Calculated properties

With HSE12, we obtain for Nb2Pt (I4/mcm, #140) an elastic constant C33 of 478.0 GPa, an elastic constant C44 of 115.8 GPa, a Poisson's ratio (Hill average) of 0.299, a longitudinal speed of sound in a polycrystal of 5.654 km/s, a transverse speed of sound in a polycrystal of 3.028 km/s and an elastic Debye temperature of 388.1 K.
Calculations on KSrSb (P4/nmm, #129) with PBEsol yield an elastic constant C33 of 28.62 GPa, an elastic constant C44 of 2.95 GPa, a median energy of the optical transitions of 3.101 eV, a Poisson's ratio (Hill average) of 0.335, a longitudinal speed of sound in a polycrystal of 2.736 km/s and a transverse speed of sound in a polycrystal of 1.362 km/s.
With PBEsol, we obtain for HfZrWC2 (R3m, #160) an elastic constant C33 of 435.1 GPa, an elastic constant C44 of 130.7 GPa, a Poisson's ratio (Hill average) of 0.268, a longitudinal speed of sound in a polycrystal of 5.822 km/s, a transverse speed of sound in a polycrystal of 3.279 km/s and an elastic Debye temperature of 456.8 K.
With PBEsol, we obtain for NbW4RuC6 (P-6m2, #187) an elastic constant C33 of 907.8 GPa, an elastic constant C44 of 224.1 GPa, a Poisson's ratio (Hill average) of 0.240, a longitudinal speed of sound in a polycrystal of 7.191 km/s, a transverse speed of sound in a polycrystal of 4.204 km/s and an elastic Debye temperature of 637.2 K.
With PBEsol, we obtain for Sr2PtCuAs2 (P-6m2, #187) an elastic constant C33 of 92.08 GPa, an elastic constant C44 of 33.05 GPa, a Drude plasma energy (mean over directions) of 3.574 eV, a Drude plasma energy (in the basal plane) of 4.348 eV, a Drude plasma energy (along c) of 0.716 eV and a resistivity times mean free path, ρλ (mean over directions) of 26.23 10⁻¹⁶ Ω m².
Calculations on Ba3Lu2O7 (I4/mmm, #139) with HSE06 yield an elastic constant C33 of 170.2 GPa, an elastic constant C44 of 29.33 GPa, a Poisson's ratio (Hill average) of 0.314, a longitudinal speed of sound in a polycrystal of 4.623 km/s, a transverse speed of sound in a polycrystal of 2.408 km/s and an elastic Debye temperature of 312.7 K.
With PBEsol, we obtain for Ti3Ir2Ga3 (P-62m) an elastic constant C33 of 286.2 GPa, an elastic constant C44 of 96.42 GPa, a Poisson's ratio (Hill average) of 0.297, a longitudinal speed of sound in a polycrystal of 5.184 km/s, a transverse speed of sound in a polycrystal of 2.784 km/s and an elastic Debye temperature of 371.5 K.
Calculations on RbAgSnCl6 (P312) with LDA yield an elastic constant C33 of 12.74 GPa, an elastic constant C44 of 9.21 GPa, a Poisson's ratio (Hill average) of 0.389, a longitudinal speed of sound in a polycrystal of 2.592 km/s, a transverse speed of sound in a polycrystal of 1.107 km/s and an elastic Debye temperature of 120.8 K.
Calculations on CdAgPt2In2 (P-4m2, #115) with PBEsol yield an elastic constant C33 of 120.7 GPa, an elastic constant C44 of 9.21 GPa, a Poisson's ratio (Hill average) of 0.449, a longitudinal speed of sound in a polycrystal of 3.307 km/s, a transverse speed of sound in a polycrystal of 1.004 km/s and an elastic Debye temperature of 123.7 K.
Calculations on Cu3C (P6_322, #182) with vdW-DF-C09 yield an elastic constant C33 of 193.1 GPa, an elastic constant C44 of 25.52 GPa, a Poisson's ratio (Hill average) of 0.436, a longitudinal speed of sound in a polycrystal of 5.032 km/s, a transverse speed of sound in a polycrystal of 1.691 km/s and an elastic Debye temperature of 260.0 K.
With PBEsol, we obtain for TaAu3Al2 (P4/mmm, #123) an elastic constant C33 of 166.0 GPa, an elastic constant C44 of 54.81 GPa, a Drude plasma energy (mean over directions) of 5.958 eV, a Drude plasma energy (in the basal plane) of 6.300 eV, a Drude plasma energy (along c) of 5.208 eV and a resistivity times mean free path, ρλ (mean over directions) of 11.36 10⁻¹⁶ Ω m².
Calculations on PbAg2S2 (P-3m1, #164) with PBEsol yield an elastic constant C33 of 98.61 GPa, an elastic constant C44 of 25.76 GPa, a Poisson's ratio (Hill average) of 0.360, a longitudinal speed of sound in a polycrystal of 3.623 km/s, a transverse speed of sound in a polycrystal of 1.692 km/s and an elastic Debye temperature of 204.6 K.
Calculations on TiRh4Zn2Ge (P4/mmm, #123) with PBEsol yield an elastic constant C33 of 265.3 GPa, an elastic constant C44 of 98.60 GPa, a Poisson's ratio (Hill average) of 0.338, a longitudinal speed of sound in a polycrystal of 5.617 km/s, a transverse speed of sound in a polycrystal of 2.780 km/s and an elastic Debye temperature of 390.9 K.
With PBEsol, we obtain for MgSb2O6 (P-31m, #162) an elastic constant C33 of 138.2 GPa, an elastic constant C44 of 51.07 GPa, a Poisson's ratio (Hill average) of 0.276, a longitudinal speed of sound in a polycrystal of 5.985 km/s, a transverse speed of sound in a polycrystal of 3.331 km/s and an elastic Debye temperature of 485.6 K.
With PBEsol, we obtain for Sr2LaAgF8 (I4/mmm, #139) an elastic constant C33 of 125.0 GPa, an elastic constant C44 of 25.57 GPa, a Poisson's ratio (Hill average) of 0.338, a longitudinal speed of sound in a polycrystal of 4.633 km/s, a transverse speed of sound in a polycrystal of 2.294 km/s and an elastic Debye temperature of 305.4 K.
With PBEsol, we obtain for TaNbCu3Ti3 (P4mm) an elastic constant C33 of 205.9 GPa, an elastic constant C44 of 60.38 GPa and a Poisson's ratio (Hill average) of 0.378.
With PBEsol, we obtain for NiCo2Si2 (P3m1) an elastic constant C33 of 433.6 GPa, an elastic constant C44 of 68.33 GPa, a Drude plasma energy (mean over directions) of 4.298 eV, a Drude plasma energy (in the basal plane) of 4.700 eV, a Drude plasma energy (along c) of 3.353 eV and a resistivity times mean free path, ρλ (mean over directions) of 10.09 10⁻¹⁶ Ω m².
Calculations on Ta3Al2 (P4/mbm, #127) with PBEsol yield an elastic constant C33 of 279.7 GPa, an elastic constant C44 of 142.4 GPa, a Poisson's ratio (Hill average) of 0.240, a longitudinal speed of sound in a polycrystal of 5.326 km/s, a transverse speed of sound in a polycrystal of 3.114 km/s and an elastic Debye temperature of 403.4 K.
Calculations on Hf5In (P-62m, #189) with PBEsol yield an elastic constant C33 of 202.2 GPa, an elastic constant C44 of 57.16 GPa, a Drude plasma energy (mean over directions) of 2.863 eV, a Drude plasma energy (in the basal plane) of 2.785 eV, a Drude plasma energy (along c) of 3.012 eV and a resistivity times mean free path, ρλ (mean over directions) of 20.07 10⁻¹⁶ Ω m².
Calculations on W4MoAl (P4/mmm, #123) with PBEsol yield an elastic constant C33 of 309.3 GPa, an elastic constant C44 of 78.89 GPa, a Drude plasma energy (mean over directions) of 3.877 eV, a Drude plasma energy (in the basal plane) of 4.297 eV, a Drude plasma energy (along c) of 2.858 eV and a resistivity times mean free path, ρλ (mean over directions) of 11.82 10⁻¹⁶ Ω m².
With PBEsol, we obtain for Sc2TeS (R3m) an elastic constant C33 of 170.1 GPa, an elastic constant C44 of 71.50 GPa, a Poisson's ratio (Hill average) of 0.235, a longitudinal speed of sound in a polycrystal of 5.710 km/s, a transverse speed of sound in a polycrystal of 3.361 km/s and an elastic Debye temperature of 406.7 K.
With rVV10, we obtain for SbGaSSe2 (R3m, #160) an elastic constant C33 of 49.84 GPa, an elastic constant C44 of 8.22 GPa and a Poisson's ratio (Hill average) of 0.317.
With PBEsol, we obtain for V4TiC4 (I4/m, #87) an elastic constant C33 of 573.0 GPa, an elastic constant C44 of 140.6 GPa, a Poisson's ratio (Hill average) of 0.225, a longitudinal speed of sound in a polycrystal of 9.152 km/s, a transverse speed of sound in a polycrystal of 5.454 km/s and an elastic Debye temperature of 837.3 K.
With PBEsol, we obtain for Zr2Ta3Ir (R-3m) an elastic constant C33 of 311.9 GPa, an elastic constant C44 of 84.39 GPa, a Drude plasma energy (mean over directions) of 3.588 eV, a Drude plasma energy (in the basal plane) of 3.359 eV, a Drude plasma energy (along c) of 4.007 eV and a resistivity times mean free path, ρλ (mean over directions) of 18.77 10⁻¹⁶ Ω m².
With PBEsol, we obtain for Zr3NiCu2Al3 (P-62m, #189) an elastic constant C33 of 194.5 GPa, an elastic constant C44 of 110.5 GPa, a Poisson's ratio (Hill average) of 0.266, a longitudinal speed of sound in a polycrystal of 6.189 km/s, a transverse speed of sound in a polycrystal of 3.495 km/s and an elastic Debye temperature of 459.7 K.
With PBEsol, we obtain for K2Ca2SbAs (P4mm, #99) an elastic constant C33 of 34.72 GPa, an elastic constant C44 of 6.52 GPa, a Poisson's ratio (Hill average) of 0.288, a longitudinal speed of sound in a polycrystal of 3.545 km/s, a transverse speed of sound in a polycrystal of 1.933 km/s and an elastic Debye temperature of 195.9 K.
With PBEsol, we obtain for Mo2IrAl9 (P312, #149) an elastic constant C33 of 275.6 GPa, an elastic constant C44 of 95.35 GPa, a Poisson's ratio (Hill average) of 0.260, a longitudinal speed of sound in a polycrystal of 6.630 km/s, a transverse speed of sound in a polycrystal of 3.777 km/s and an elastic Debye temperature of 508.0 K.
Calculations on NaBiF4 (P4/mmm, #123) with PBEsol yield an elastic constant C33 of 90.68 GPa, an elastic constant C44 of 14.60 GPa, a Poisson's ratio (Hill average) of 0.311, a longitudinal speed of sound in a polycrystal of 4.079 km/s, a transverse speed of sound in a polycrystal of 2.135 km/s and an elastic Debye temperature of 293.3 K.
Calculations on Ti4CuAl5 (P-6m2, #187) with PBEsol yield an elastic constant C33 of 241.1 GPa, an elastic constant C44 of 81.05 GPa, a Poisson's ratio (Hill average) of 0.303, a longitudinal speed of sound in a polycrystal of 6.627 km/s, a transverse speed of sound in a polycrystal of 3.521 km/s and an elastic Debye temperature of 468.7 K.
With PBEsol, we obtain for WNb5C6 (P-6m2, #187) an elastic constant C33 of 755.8 GPa, an elastic constant C44 of 70.52 GPa, a Poisson's ratio (Hill average) of 0.314, a longitudinal speed of sound in a polycrystal of 7.298 km/s, a transverse speed of sound in a polycrystal of 3.797 km/s and an elastic Debye temperature of 566.3 K.
With r2SCAN, we obtain for InAl5N6 (P31m, #157) an elastic constant C33 of 372.6 GPa, an elastic constant C44 of 106.8 GPa, a Poisson's ratio (Hill average) of 0.254, a Vickers hardness (empirical estimate) of 17.76 GPa, a longitudinal speed of sound in a polycrystal of 9.266 km/s and a transverse speed of sound in a polycrystal of 5.324 km/s.
With PBEsol, we obtain for K3MoO3F3 (R3, #146) an elastic constant C33 of 37.81 GPa, an elastic constant C44 of 18.41 GPa, a Poisson's ratio (Hill average) of 0.302, a longitudinal speed of sound in a polycrystal of 4.200 km/s, a transverse speed of sound in a polycrystal of 2.237 km/s and an elastic Debye temperature of 289.4 K.